Computed values

When Mg2ZrIr3 (Cmmm, orthorhombic) is calculated with r²SCAN, the volume per atom is 15.8 A^3/atom.